When monoclinic TiIn₃N₄ in Pm is calculated with DFT (PBEsol), the Debye temperature from elastic wave velocities is 348.8 K.

We ran DFT (PBEsol) on trigonal MgZn₅Te₆ in P3m1 and found that its Debye temperature from elastic wave velocities is 213.1 K.

We ran DFT (PBEsol) on rhombohedral Mg₂Hg₂ZnTe₅ in R3m and found that its Debye temperature from elastic wave velocities is 160.6 K.

We ran DFT (PBEsol) on orthorhombic Ca₂NiPdIn₄ in Amm2 and found that its Debye temperature from elastic wave velocities is 262.1 K.

When monoclinic KAlSe₂ in C2 is calculated with DFT (PBEsol), the Debye temperature from elastic wave velocities is 142.9 K.

We ran WC on tetragonal RbSrH₂F in P4/mmm and found that its Debye temperature from elastic wave velocities is 280.8 K.

We ran PET-OMat-S (machine-learned potential) on tetragonal TaNb₂C₂ in P4/mbm and found that its Debye temperature from elastic wave velocities is 473.4 K.

When orthorhombic InGa₄As₄Sb in Imm2 is calculated with DFT (PBEsol), the Debye temperature from elastic wave velocities is 289.2 K.

We ran AM05 on hexagonal CsBeSb in P6̄m2 and found that its Debye temperature from elastic wave velocities is 222.2 K.

When cubic RuAgZn₂ in Fm3̄m is calculated with DFT (PBEsol), the Debye temperature from elastic wave velocities is 345.7 K.

When tetragonal ordered Mg₀.₅Zn₀.₅Se in I4̄2d is calculated with DFT (PBEsol), the Debye temperature from elastic wave velocities is 251.7 K.

When orthorhombic W₅Ru₃ in Cmmm is calculated with HSE06 hybrid DFT, the Debye temperature from elastic wave velocities is 401.4 K.